Computed values

With PBEsol, we obtain for the (11-20) face of FeIO6Rb in No. 149 (10.1 Å film) a specific surface energy of 0.78 J m⁻². Calculations on the (100) surface of Li3UO4 in I4/mmm (6.7 Å film) with HSE06 yield an E_vac − E_CBM of 1.57 eV. With optB88-vdW, we obtain for the (110) face of CaLaS2 in No. 123 (17.2 Å film) a workfunction of 2.33 eV. With PBEsol, we obtain for the point defect N(C) in CMn2Zn in No. 166 (1 in 7) a density of states N(E) averaged over approximately EF ± 0.4 eV of 0.657 states/eV per atom, a degree of spin polarisation around EF of -0.57 % and a maximum site-projected spin moment of 1.894 Bohr magnetons. Calculations on O12Si3WZn3 in No. 146 with r²SCAN yield a theoretical widest band gap in the vicinity of the Fermi level of 4.183 eV and a theoretical HOMO-LUMO energy gap ΔEHL of 4.183 eV. Calculations on TaTi5 in No. 10 with PBEsol (remark: doubtful: it relaxed to a cell whose proportions differ from the given one's by over 8%) yield a volume per atom of 16.8 Å³/atom. Calculations on a slab model of the (100) surface of AuCu2In4 (about 11 Å thick (on the ordered crystal's own axes)) with HSE06 (remark: doubtful) yield a density of states N(E) averaged over approximately EF ± 0.2 eV of 0.364 states/eV per atom. With HISS, we obtain for the (11-20) surface of Sr2CN2F2 in P-3m1 (8.0 Å film) an E_vac − E_CBM of 0.90 eV. Calculations on the point defect Se(O) in a sheet of Ge2O3 (1 in 18) with HSEsol (remark: doubtful) yield an ionization potential (IP) of 6.36 eV. Calculations on Ag8In3 in No. 12 with OFR2 yield a density of states N(E) averaged over approximately EF ± 0.4 eV of 0.279 states/eV per atom. Calculations on the (101) face of Al5CuRh4 in No. 123 (11.6 Å film) with SevenNet-0 (machine-learned potential) yield a specific surface energy of 2.22 J m⁻². Calculations on BaO8Sr2V2 in No. 160 with MS0 (remark: doubtful: it includes the strain energy of another functional's geometry) yield a formation energy of -3.04 eV/atom.